We ran vdW-DF-C09 on monoclinic Ge2InO7Y (space group #5) and found that its theoretical bandgap energy is 2.88 eV.

We ran PET-OMAD-S+D3(BJ) (machine-learned potential) on trigonal AlGa2NP2 (space group #156) and found that its enthalpy of formation is -0.37 eV/atom.